Calculated properties

Within MGGAC, the (100) surface of LiCdPSe4 [I-4] (15.4 Å film) is found to have an electron affinity of 3.86 eV.
Within r2SCAN, the (100) surface of Tl2HgGeTe4 [I-42m] (12.5 Å film) is found to have an electron affinity of 4.58 eV.
A sheet of AuCoF6 was studied in HSEsol, where its electron affinity equals 6.72 eV.
Within r2SCAN, Fr2 Se3 (1 1 0) [No. 36] (thickness t = 13.0 Å) is found to have an electron affinity of 2.46 eV.